Computed values

| formula | system | method | remark | result |
|---|---|---|---|---|
| amorphous InGaZnO4 (cooled at 3 K/ps) | Zn atom (bonded to 4 O; 2.43 Å from the defect) at interstitial H (charge -1; as a hydroxyl; nearest metals Zn at 2.4 Å, Ga at 2.5 Å, In at 2.6 Å, In at 2.7 Å and Zn at 3.0 Å) | r²SCAN | not checked against measurements; a learned potential made the glass; it may ionize in a larger cell; metals trap two of the electrons, and in HSE06 such forms are almost never as stable as charge +1; includes a lasting rearrangement of the glass; without the cell's charged background, about 0.2 eV higher per unit of positive charge; with the core hole its sign may differ | initial-state ΔBE(Zn 1s) vs. the Zn mean in the defect-free film 0.53 eV; Zn 1s binding energy shift without final-state effects, relative to the same atom in the absence of the defect 0.34 eV |
| ligand dissociation (Al(CH3CH(CH2)CH3)3Cl* → Al(CH3CH(CH2)CH3)2Cl* + CH3CH(CH2)CH3*) on the Al/Co termination of CoAl(110) | - | r2SCAN+rVV10//rev-vdW-DF2 | this method puts whole depositions too far uphill; the slab's lower magnetic state isn't used | reaction energy with each species adsorbed separately -1.22 eV |
| single adatom of Ru at a step of type A (square microfacet) on Ru(0001), its edge row having Mg in every third site | - | GGA-PBEsol | the same calculation in r2SCAN+rVV10 missed its lab check on metal adatoms; the added element's arrangement is assumed; one such structure, met by chance | E_ads (free-atom reference) after it has entered or rearranged the surface -7.851 eV |
| bare Mo(110) versus amorphous Si3N4 with 4.3 F and 4.3 NH per nm² | initial uptake of MoCl5 after the inhibitor aniline (100 Pa; a full layer wherever it stays), precursor partial pressure 10 Pa | transition-state theory on rev-vdW-DF2//r2SCAN+rVV10 (no better than guessing on published processes) | this method missed its lab check on sticking probabilities; first steps on ideal surfaces, not a film's selectivity; one patch of a glass that a learned potential made; the limits are for a further step that takes 1 s or no time; the slab has a lower form; this approach missed its lab check on selectivity | lower limit of log10 of the uptake rate on Mo(110) over that on fluorinated Si3N4 (250 °C) -1.3; lower limit of log10 of the uptake rate on Mo(110) over that on fluorinated Si3N4 (400 °C) -1.2; lower limit of log10 of the uptake rate on Mo(110) over that on fluorinated Si3N4 (550 °C) -1.1; upper limit of log10 of the uptake rate on Mo(110) over that on fluorinated Si3N4 (250 °C) 4.8; upper limit of log10 of the uptake rate on Mo(110) over that on fluorinated Si3N4 (400 °C) 1.3; upper limit of log10 of the uptake rate on Mo(110) over that on fluorinated Si3N4 (550 °C) 1.0 |
| diamond-cubic Ge | vanadium interstitial, at the global minimum of its migration energy profile | DD-r2SCAN | the same calculation in r2SCAN missed its lab check | lowest eigenvalue of the elastic dipole tensor in charge state +1, with the Fermi level at the VBM (positive for lattice expansion) 4.8 eV; intermediate principal component of the defect elastic dipole in charge state +1, Fermi energy at the valence-band maximum, positive for a defect that expands the host 6.1 eV; largest elastic dipole eigenvalue at charge +1, Fermi energy at the valence-band maximum (positive if the lattice expands) 6.1 eV |
| gaseous MoI4 | name: molybdenum tetraiodide | ωB97X-D3(BJ) | - | zero-point vibrational energy 0.081 eV; lowest harmonic vibrational frequency 45 cm^-1; highest ν_harm 292 cm^-1 |
| cleavage of gaseous (CuF)2 into the monomer anion CuF⁻ and a neutral CuF monomer upon electron capture | - | CCSD(T)//ωB97X-D3(BJ) | not checked against measurements | Eth (thermochemical, 0 K) 0.75 eV |
| gaseous Si(nPr)Cl2 | name: dichloro(propyl)silicon | ωB97X-D3(BJ) | - | stockholder (Hirshfeld) charge on Si 0.28 e; Hirshfeld charge on the propyl ligand -0.02 e; partial charge per Cl atom (Hirshfeld) -0.13 e; spin population (Hirshfeld) of the silicon atom 0.69; Hirshfeld spin population on the propyl ligand 0.11; Hirshfeld ρs per Cl atom 0.10 |
| Ta substituting for one Ni atom at a depth of 0.2 Å in Al/Ni-terminated NiAl(110) | - | RPBE on rescaled rev-vdW-DF2 geometries | the same calculation in rev-vdW-DF2 missed its lab check on pure metals | Ta-for-Ni substitutional energy E_subst (reference states: pure solid Ta, pure ferromagnetic solid Ni) 1.99 eV; segregation energy relative to the equivalent site 4.2 Å below the surface (negative if this site is favored) -0.46 eV |
| P42/nmc-phase Hf0.5Zr0.5O2 (tetragonal) | lattice-matched to the polar phase's (101) plane under 0% biaxial strain, own minimum-energy orientation, cation disorder from a single Hf16Zr16O64 SQS | r2SCAN+rVV10 | - | volume per cation 33.22 Å³; average in-plane stress (positive = tensile, negative = compressive) -0.7 GPa |
| amorphous Ga-Zn oxide (Ga:Zn = 1:5) | Zn atom (bonded to 4 O; 3.87 Å from the defect) at an O vacancy holding one H (charge +1; as H on metal; the missing O was bonded to 4 Zn; nearest metals Zn at 1.8 Å, Zn at 1.9 Å, Zn at 1.9 Å, Zn at 2.7 Å and Ga at 3.8 Å) | r²SCAN | not checked against measurements; a learned potential made the glass; without the cell's charged background, about 0.2 eV higher per unit of positive charge; with the core hole its sign may differ | initial-state ΔBE(Zn 1s) vs. the Zn mean in the defect-free film 0.11 eV; Zn 1s binding energy shift without final-state effects, relative to the same atom in the absence of the defect 0.01 eV |
| AlMe2Cl adsorbed on bare monoclinic HfO2(-111) | coverage 0.76 per nm², intact | rev-vdW-DF2//r2SCAN+rVV10 | not checked against measurements; counts from the monomer, though the vapour can be largely dimers | adsorption energy E_ads (negative = exothermic) -2.51 eV |
| sulfur ingress at the (111) face of rhodium | from the most stable adsorbed state of S to its most stable absorbed state at depth ≤ 2.15 Å, at 1.8 atoms/nm² | RPBE on rescaled rev-vdW-DF2 geometries | not checked against measurements; the saddle leads to a state with a displaced host atom | ZPE-uncorrected overall barrier 2.46 eV |
| silicon impurity at the CSL Σ3 (111)[1-10] symmetric tilt boundary in face-centred cubic aluminum | areal solute density 1/0.83 nm⁻² | RPBE | only its sign in r2SCAN was checked against measurements | solute-induced change in the work of separation per solute atom in the Rice-Wang model, lowest-energy site on either fracture surface (negative = embrittling) -0.07 eV |
| OH-covered Cu2O(100) (5.6 bridging OH per nm²), a model for native Cu oxide | reaction [C6H6N]* + HfCl4 → Cl* + [C6H6N]HfCl3 at a full inhibitor layer of aniline (bound by aniline + OH* → C6H6N* + H2O; 4.2 per nm²), cell footprint 1.43 nm², gas pressure set to 10 Pa | transition-state theory on rev-vdW-DF2//r2SCAN+rVV10 | not checked against measurements; from a constrained structure, not a true saddle; with estimated vibrations | Arrhenius activation energy at 250 °C, relative to the adsorbed state 1.62 eV; log10 of the forward rate constant from the adsorbed state (s⁻¹) at 250 °C -3.0; log10 of the reaction probability at 250 °C -17.3 |
| isolated system of one neutral lithium atom and one neutral barium atom | pair energy minus the sum of the isolated-atom energies, lowest state found | scalar-relativistic PBE0 | not checked against measurements | interatomic potential at 2.4 Å 0.814 eV; interatomic potential at 2.6 Å 0.394 eV; interatomic potential at 2.8 Å 0.132 eV; interatomic potential at 3 Å -0.103 eV |